DFT results

According to r2SCAN, harmonic, TaNbSn (Cmcm, orthorhombic) (element: Sn) has a root-mean-square displacement of Sn along one axis at 298 K by r2SCAN of 0.067 Å. According to r2SCAN, harmonic, ScCuSn (P6$_{3}$mc, hexagonal) (element: Sn) has a root-mean-square displacement of Sn along one axis at 298 K by r2SCAN of 0.074 Å.